DFT results

K2Ti4O9 (space group C2/m)
functional: r2SCAN+D3(BJ)
CBM effective mass: 2.53 m0

Ba2CdSn2O7 (space group I4/mmm), at 10 GPa
functional: r2SCAN meta-GGA
calculated band gap: 2.44 eV

Ga2Al2BAs5 (space group No. 160)
functional: PET-OMAD-S (machine-learned potential)
V/N: 21.0 Å³/atom

BeCu2PbTe4 (space group I-4)
functional: PET-MAD-S 1.6 (machine-learned potential)
V/N: 28.1 Å³/atom

Cd5Cu (space group Cmmm), at 8 GPa
functional: SevenNet-0 (machine-learned potential)
V/N: 18.3 Å³/atom

YbRuO3 (space group Pnma)
functional: r2SCAN meta-GGA
V/N: 11.3 Å³/atom

cubic caesium manganese chloride, ε_biax = -3% in the (001) plane
functional: DFT (PBEsol)
max. atomic spin moment ms: 4.269 μ_B
MAE (positive for easy axis): 0.005 meV atom⁻¹
magnetocrystalline anisotropy constant K (K > 0 for an easy axis): 0.035 MJ/m³
orbital contribution to the magnetic moment of the most magnetic element: 0.006 μ_B
strain energy: 11.61 meV atom⁻¹
mean in-plane stress σ∥ (positive = tensile): -2.548 GPa

Hg2Mg5S4Se3 (space group No. 160)
functional: DFT (PBEsol)
CBM effective mass: 0.11 m0

Fe6CAs2 (space group No. 162), pressurized to 10 GPa
functional: DFT (PBEsol)
magnetic moment: 0.96 μ_B/atom

Zn2Pb2SbPAs2 (space group No. 1)
functional: r2SCAN meta-GGA
E_f: -0.07 eV/atom

C2H6Zn (space group No. 14), pressurized to 1 GPa
functional: HSE06+D3
V/N: 9.0 Å³/atom

intermetallic Ni5Cu (space group No. 187), ε_biax = +1.5% in the (0001) plane
functional: HSE06 hybrid DFT
calculated band gap: 0.00 eV